amorphous In-Ga-Zn oxide (In:Ga:Zn = 1:2:1), O atom (bonded to 1 In, 1 Ga and 1 Zn; 3.09 Å from the defect) at an O vacancy holding one H (charge -1; as H on metal; the missing O was bonded to 3 Ga; nearest metals Ga at 1.4 Å, Zn at 2.0 Å, Ga at 2.3 Å, Zn at 3.0 Å and Ga at 3.2 Å)
functional: r2SCAN meta-GGA
remark: such values missed their lab check; a learned potential made the glass; metals trap two of the electrons, and in HSE06 such forms are almost never as stable as charge +1
¹⁷O QCC (C_Q): 4.47 MHz
asymmetry parameter η of the electric field gradient tensor: 0.71

gaseous ScCl2(OEt), name: dichloro(ethoxo)scandium
functional: ωB97X-D3(BJ)
Hirshfeld charge on Sc: 0.74 e
Hirshfeld charge on each Cl atom: -0.28 e
net Hirshfeld charge on the ethoxide ligand: -0.19 e

a-InGaZnO<sub>4</sub> (cooling rate 270 K/ps), O atom (bonded to 2 Ga and 1 Zn; 3.25 Å from the defect) at interstitial H (charge -1; as a hydroxyl; nearest metals Zn at 2.4 Å, Ga at 2.4 Å, Ga at 2.5 Å, In at 2.7 Å and Zn at 2.7 Å)
functional: HSE06 on r2SCAN geometries
remark: such values missed their lab check; a learned potential made the glass; the structure isn't a minimum in HSE06; it may ionize in a larger cell; metals trap two of the electrons, and in HSE06 such forms are almost never as stable as charge +1
¹⁷O QCC (C_Q): 5.38 MHz

gaseous SiI(NMe2)2, name: bis(dimethylamido)iodosilicon
functional: ωB97M-V//ωB97X-D3(BJ)
remark: not checked against measurements
vertical IP: 6.93 eV
IP_ad: 5.68 eV
vertical electron affinity (VEA): 1.02 eV
adiabatic EA: 2.12 eV
VDE of the anion: 2.89 eV

Cu<sub>2</sub>O(100) surface bearing 5.6 bridging OH groups per nm², representing the native oxide of copper, reaction O-H* + HfCp2Cl2 → O-Hf(C5H5)Cl2* + CpH (HfCp2Cl2 = dichlorobis(cyclopentadienyl)hafnium), 1.43 nm² cell, gas at 10 Pa
functional: transition-state theory on optB88-vdW//r2SCAN+rVV10
remark: r2SCAN+rVV10 missed its lab check on sticking probabilities; with estimated vibrations
log10 of the surface reaction rate constant relative to the adsorbed state, k in s⁻¹, T = 250 °C: 1.3

gas-phase reaction CH3CH2OH + Si(OCH3)(OSiH3)3 → CH3OH + Si(OSiH3)3(OCH2CH3), second reactant: a molecular model of a methoxy group; surface modeled: silica
functional: transition-state theory with Eckart tunneling on r2SCAN-D4//ωB97X-D3(BJ)
remark: not checked against measurements
decadic logarithm of the reaction rate constant in cm³ per molecule per second at 100 °C in the high-pressure limit: -26.6
decadic logarithm of the reaction rate constant in cm³ per molecule per second at 200 °C in the high-pressure limit: -24.6
decadic logarithm of the reaction rate constant in cm³ per molecule per second at 300 °C in the high-pressure limit: -23.2
decadic logarithm of the reaction rate constant in cm³ per molecule per second at 400 °C in the high-pressure limit: -22.2

interface between Si<sub>4</sub>O<sub>5</sub>N<sub>2</sub> and Si(001), Si dangling bond (backed by three Si, a model of the Pb1 centre) near the interface, 1.0 Å into the Si from interface 2, total charge 0, reaction: Si-H + HF → Si-F + H2
functional: RPBE
remark: one path at one site in one model; not checked against measurements
reactant-state energy measured from the neutral passivated site and a gas-phase HF molecule at infinite separation: 0.89 eV
energy of the transition state with respect to a lone neutral passivated site and a free HF molecule: 2.10 eV
product-state energy referenced to the isolated neutral passivated defect and gaseous HF: 0.45 eV
total-energy change from separated reactants to separated products: -0.49 eV

S/Al(111) (fcc) with one S adatom per cell, 111 Å² surface cell
functional: LAK + Boltzmann transport
remark: the same calculation in r2SCAN missed its lab check
non-specularity 1 − p of electron scattering (0 if specular): 0.636
thickness-normalised excess resistivity Δρ·d for one surface of a thick film: 6.14 μΩ cm nm
cross section for diffuse scattering per defect: 17.6 Å²
added resistivity × thickness versus the clean surface, scaled to one defect per nm²: 1.70 μΩ cm nm

Ru(0001), with a quarter layer of O in hcp hollows (2×2), C atom (in C6H5S; bonded to H and 2 C, and to Ru of the surface; C-C 1.41 to 1.44 Å, C-surface Ru 2.36 Å) of reacted PhSH (split into C6H5S (on O and Ru) and H (on Ru)), coverage 0.99 per nm²
functional: r2SCAN ΔSCF on r2SCAN+rVV10 geometries
remark: not checked against measurements; other products may be lower
core-level C 1s binding-energy shift (relative to C bonded to H and 2 C in gaseous PhSH, 1.39 and 1.40 Å from its heavy neighbours, after adding the adsorbate-free surface's work function): -0.69 eV
initial-state part of the C 1s shift (relative to C bonded to H and 2 C in gaseous PhSH, 1.39 and 1.40 Å from its heavy neighbours, after adding the adsorbate-free surface's work function): 2.03 eV
final-state (screening) part of the C 1s shift (relative to C bonded to H and 2 C in gaseous PhSH, 1.39 and 1.40 Å from its heavy neighbours, after adding the adsorbate-free surface's work function): -2.72 eV

isolated neutral Na–Lu atom pair, lowest electronic state found, head-on collision, by centre-of-mass energy
functional: scalar-relativistic MP2
remark: not checked against measurements
distance of closest approach at 1000 eV: 0.519 angstrom
distance of closest approach at 3000 eV: 0.357 angstrom

substitutional Cl on the O site in amorphous Ga-Zn-O (Ga:Zn = 1:2), charge -1, as a chloride ion, with two electrons trapped near it, with Cl bonded to Ga at 2.26 Å, Zn at 2.39 Å, Zn at 2.79 Å
functional: r2SCAN meta-GGA
remark: a learned potential made the glass; in a larger cell the conduction band may take its electrons
highest harmonic vibrational frequency of the defect atoms (host fixed): 295 1/cm
q<sub>Bader</sub> of that Cl: -0.67 e

isolated neutral Be–Cr atom pair, lowest electronic state found, head-on collision, by centre-of-mass energy
functional: scalar-relativistic ωB97M-V
remark: not checked against measurements
distance of closest approach at 1000 eV: 0.2865 angstrom
distance of closest approach at 3000 eV: 0.1685 angstrom

HBr on Cl-terminated Si<sub>0.5</sub>Ge<sub>0.5</sub>(100)-(2×1), with one Cl per dimer atom, coverage 0.82 per nm², intact
functional: r2SCAN+rVV10
remark: one random arrangement of the alloy
slab deformation energy: 0.00 eV
adsorbate deformation energy: 0.00 eV
adsorbate-slab interaction energy, excluding deformation energies: -0.17 eV
E<sub>ads</sub>,nl (nonlocal dispersion part of the adsorption energy): -0.09 eV
zero-point energy change upon adsorption (ΔZPE): 0.02 eV
harmonic wavenumber of the highest-frequency adsorbate mode: 2585 1/cm

Ni(CH<sub>2</sub>CHCH<sub>2</sub>)<sub>2</sub>(a) → Ni(CH<sub>2</sub>CHCH<sub>2</sub>)(a) + CH<sub>2</sub>CHCH<sub>2</sub>(a), NiAl(110), Al/Ni termination
functional: harmonic transition-state theory on optB88-vdW//rev-vdW-DF2
remark: the same calculation in rev-vdW-DF2 missed its lab check on barriers
log10 of the forward rate constant in s⁻¹ at 200 °C: 12.9
log10 of the forward rate constant in s⁻¹ at 300 °C: 13.0
log10 of the forward rate constant in s⁻¹ at 400 °C: 13.1
log10 k<sub>b</sub> (s⁻¹ per site, unit coverages) at 300 °C: 7.8
log₁₀ of the surface reaction probability per collision from the gas phase at 300 °C: 0.0

α-cristobalite SiO<sub>2</sub>(101) surface with 4.9 single silanols/nm², etch step (*O)3Zr(OH) + HF(g) + H2O(g) → (*O)3ZrF + H2O(g) + H2O(g) (HF replacing OH, with H2O as the proton's relay; Zr in place of the reacting Si atom), 1.63 nm² cell
functional: r2SCAN+rVV10
remark: not checked against measurements
relative energy of the separated products (separated reactants = 0): -0.51 eV
energy change on forming the adsorbed products from the separated reactants: -1.66 eV
desorption energy E<sub>des</sub> of both gas-phase products: 1.15 eV

SbBr<sub>3</sub> adsorbate on the clean (111) surface of copper, coverage 1.14 per nm², intact
functional: r2SCAN+rVV10
remark: at best metastable, as a reacted form is lower in r2SCAN+rVV10
sum of the net atomic Bader charges over the adsorbate: -0.36 e
Φ(with adsorbate) − Φ(without adsorbate): -1.19 eV

Ga-doped wurtzite ZnO with Ga on 4.17% of cation sites and charge-compensating vacancies on 2.08% of cation sites, stress-free, one quasi-random Zn45Ga2O48 cell
functional: HSE06 hybrid DFT
remark: the same calculation in r2SCAN+rVV10 missed its lab check
ε∞ (E ⊥ c): 3.68
out-of-plane optical dielectric constant (parallel to c): 3.73

free-standing (001) slab of nonpolar orthorhombic (Pbcn) Hf<sub>0.5</sub>Zr<sub>0.5</sub>O<sub>2</sub> with 5 cation layers, indexed on a 5.0 × 5.7 × 5.2 Å cell, Hf and Zr in alternate planes, bare
functional: r2SCAN+rVV10
remark: not checked against measurements
average Bader charge per cation in cation layer 1 from each surface, both sides averaged: 2.60 e
average Bader charge per cation in cation layer 2 from each surface, both sides averaged: 2.67 e
average Bader charge per cation in cation layer 3 from each surface, both sides averaged: 2.68 e

bixbyite In<sub>2</sub>O<sub>3</sub>, O interstitial (O<sub>i</sub>), net spin 0 μB at charge +2 and 1 μB at charge +1, in a metastable form at charge +2
functional: DD-r2SCAN
offset ΔQ of the potential energy curve minima for charge states +2 and +1: 6.44 amu^½ Å
largest shift in atomic position between the relaxed +2 and +1 charge states: 0.97 angstrom

atomic neon (one atom) on a freestanding monolayer h-BN nanosheet with a single N-site vacancy, the relaxed defect's two sides differ, and one is called the upper, at the transition state for passing through
functional: rev-vdW-DF2 on r2SCAN+rVV10 geometries
magnetic moment from the integrated net spin density: 1 μB

CuAu-type InGaAs<sub>2</sub>, Ga vacancy (V<sub>Ga</sub>), net spin 0 μB at charge -1 and 1 μB at charge -2
functional: HSE06 hybrid DFT
remark: the spin is unsure; may be a broken-symmetry spin state; such values missed their lab check
E(q = -1, R<sub>eq</sub> of q = -2) − E(q = -1, R<sub>eq</sub> of q = -1): 0.12 eV
dimensionless Huang–Rhys coupling constant S for the defect relaxing in charge state -1 from its charge -2 geometry: 13
effective phonon energy ħΩ in charge state -1, along the -1/-2 configuration coordinate: 8 meV
E(q = -2, R<sub>eq</sub> of q = -1) − E(q = -2, R<sub>eq</sub> of q = -2): 0.24 eV
dimensionless Huang–Rhys coupling constant S for the defect relaxing in charge state -2 from its charge -1 geometry: 26
effective phonon energy ħΩ in charge state -2, along the -1/-2 configuration coordinate: 9 meV

an intermediate of the gas-phase addition MoOCl4 + BCl3 → Mo(BCl2O)Cl5, singlet, with both the old and the new bonds
functional: PBE0-D3(BJ)//ωB97X-D3(BJ)
remark: not checked against measurements
enthalpy relative to the separated reactants at 298 K: 24.9 kJ mol⁻¹

ScOsGe (P-62m, hexagonal), r2SCAN structure
functional: LAK + Boltzmann transport with a constant mean free path
remark: not checked against measurements
orbital contribution to the transverse MR ratio (3-axis avg., B·λ = 100 T·nm): 0.80 %
orbital contribution to the transverse MR ratio (3-axis avg., B·λ = 1000 T·nm): 44 %
orbital Δρ/ρ (B ∥ I, three-axis average, Bℓ = 100 T nm): 0.53 %
orbital Δρ/ρ (B ∥ I, three-axis average, Bℓ = 1000 T nm): 25 %

wz-Al<sub>0.75</sub>Sc<sub>0.25</sub>N with a cation-site Y concentration of 16.7%, (0001) film at -2% biaxial strain, one quasi-random Al28Sc12Y8N48 cell, uniform polarization reversal through the layered hexagonal structure
functional: r2SCAN meta-GGA
remark: not checked against measurements
polarisation switching barrier: 367.5 meV per formula unit
total energy change on polarization reversal with the dopant configuration frozen: -3.2 meV per formula unit

carbon dangling bond back-bonded to three silicon atoms near the interface of SiO<sub>2</sub> on the polar basal faces of 4H-SiC (model #3), 0.9 Å into the 4H-SiC from interface 2, the C face, (000-1), of 4H-SiC against SiO2
functional: HSE06 hybrid DFT
remark: one site in one model; this method failed its lab check
defect level (0/-1) above E<sub>V</sub> of 4H-SiC: 1.72 eV
0/-1 ionization level below the CBM of 4H-SiC: 1.41 eV
thermodynamic charge-state transition energy (0/-1) measured from the valence band top of amorphous SiO<sub>2</sub>: 4.37 eV
E<sub>c</sub> − E(0/-1), amorphous SiO<sub>2</sub>: 3.10 eV

ZnO, O interstitial (O<sub>i</sub>), charge +1, spin 1/2, about C1 symmetry
functional: HSE06 hybrid DFT
net unpaired spin on all oxygen atoms combined: 0.96 electrons
net unpaired spin on all zinc atoms combined: 0.04 electrons

MgIn (P4/mmm)
functional: GGA-PBEsol
remark: not checked against measurements
ρλ along the a axis at constant λ: 7.43 ×10⁻¹⁶ Ω m²
ρλ along the c axis at constant λ: 8.40 ×10⁻¹⁶ Ω m²
(ρ₀λ)_avg, average over transport directions, constant mean free path: 7.73 ×10⁻¹⁶ Ω m²

H-terminated Si(100)-(2×1), one H per surface dimer atom, inhibitor layer of aniline (bound by aniline → C6H6N* + H*, opening a bond of the surface), 1.18 nm² cell
functional: rev-vdW-DF2//r2SCAN+rVV10
remark: r2SCAN+rVV10 missed its lab check on layers' densities and losses; this layer may not form
saturated surface coverage, with filling stopped when sites run out or the energy gain per further molecule is more than 0.5 eV below that of the first: 3.4 molecules per nm²

Pnma Rh2Si(010) with one adsorbed H atom per cell, 80 Å² surface cell
functional: PBEsol + Boltzmann transport
remark: the same calculation in r2SCAN missed its lab check on pure metals; a wider cell would probably scatter more
non-specularity 1 − p of electron scattering (0 if specular): 0.526
surface-scattering contribution to the resistivity–thickness product per surface, thick-film limit, averaged over current directions: 11.95 μΩ cm nm
resistivity increase due to surface scattering times film thickness, per surface, for thick films carrying current along [100]: 16.38 μΩ cm nm
resistivity increase due to surface scattering times film thickness, per surface, for thick films carrying current along [001]: 7.54 μΩ cm nm
cross section for diffuse scattering per defect: 7.4 Å²
added resistivity × thickness versus the clean surface, scaled to one defect per nm²: 1.68 μΩ cm nm

the reaction Ni(Me-amd)2* → Ni(Me-amd)* + Me-amd* on Ni-terminated δ-Ni2Si(100) (axes b < a < c) precovered with 6.4 CH3 per nm², 1.57 nm² cell, Me-amd: N,N'-dimethylacetamidinate
functional: r2SCAN+rVV10//rev-vdW-DF2
remark: the same calculation in rev-vdW-DF2 missed its lab check on clean surfaces' barriers; the surface itself rearranges; the layer rearranges into a higher form than its reference, and a lower one may exist; the barrier may be too high, as the path starts above the reactants' lowest state; the saddle has no imaginary mode on a rigid slab; DFT didn't follow the whole path; the saddle is mainly another motion than the bond's breaking
activation energy from the adsorbed reactant: 0.78 eV

OH-terminated amorphous Al<sub>2</sub>O<sub>3</sub> (7.2 OH nm⁻²), O atom (bonded to H and C, and to Al of the surface) of intact adsorbed EtOH, coverage 0.90 per nm²
functional: HSE06 ΔSCF on r2SCAN+rVV10 geometries
remark: one small patch, and a learned potential made the glass; the surface is metastable, as it has a lower form
O 1s binding energy (referenced to the vacuum level of the adsorbate-free surface, calibrated to one measured line): 539.73 eV
O 1s core-level shift with respect to the substrate line: 3.74 eV

gas-phase reaction [ScMe3]2 → 2 ScMe3
functional: a collision-limit estimate on PBE0-D3(BJ)
remark: not checked against measurements
log10 of an upper bound on the high-pressure rate constant in s⁻¹ at 200 °C: -2.9
log10 of an upper bound on the high-pressure rate constant in s⁻¹ at 300 °C: 1.2
log10 of an upper bound on the high-pressure rate constant in s⁻¹ at 400 °C: 4.0